DFT results

TiW in Cmmm by r2SCAN meta-GGA → density of states within about 0.2 eV of the Fermi level 1.303 states/eV per atom, mean Fermi velocity 4.132 10⁵ m/s, energy relative to the P4/mmm structure -132.0 meV/atom